InSCl (Pmmn) | r2SCAN+rVV10 | crystal density 4.23 g/cc | energy relative to the most stable decomposition products 15 meV per atom | crystal binding energy relative to isolated atoms 3.41 eV atom⁻¹
PdCuZn2 (Fm-3m) | PBEsol | ΔE_f -0.32 eV atom⁻¹
SrLaI4 (C2/c) | r2SCAN+rVV10 | crystal density 5.21 g/cc | energy relative to the most stable decomposition products 3 meV per atom | crystal binding energy relative to isolated atoms 3.77 eV atom⁻¹ | total DOS at the Fermi energy 0.00 per eV per atom
BaSn2Ge4 (Cmcm) | r2SCAN+rVV10 | ħω_p (max) 5.91 eV | plasma frequency anisotropy ω_p,max/ω_p,mid 2.4
AgScOBr (Pmmn) | r2SCAN+rVV10 | magnetization M 0.00 μ_B/atom
chalcopyrite InGaP2 (I-42d), gap: HSE06, wavelength: 1550, thickness: 500 | PBE with spin-orbit coupling, by independent particles and with the shift to HSE06's gap, at 1550 nm | refractive index at 1550 nm including spin-orbit coupling (for photon energies below the direct gap) 3.11 | birefringence at 1550 nm (if below the direct band gap, with SOC) 0.021
CuGaSi2As4 (I-4) | r2SCAN | m_h* along the lightest direction 0.28 m0 | m_h* along the heaviest direction 0.37 m0 | DOS effective mass m_d* for holes 0.42 m0 | energy separation to the next band at the valence band maximum 0.10 eV | smallest separation ΔE_min to the next band for near-edge hole states 0.05 eV | magnitude of the exchange splitting of the valence band edge 0.00 eV
TeO2 (I41/a) | r2SCAN+rVV10 | ΔE_f -0.97 eV atom⁻¹ [expt.: TeO2 (P41212): formation enthalpy = -321.7 kJ/mol (298 K)]